Calculated properties

[SevenNet-0 (machine-learned potential)] tetragonal Sr₂PbSnO₆ (P4/mmm): volume = 15 Å³/atom
[PBE+D4] LaBiAl2O6 (R32): volume = 11 Å³/atom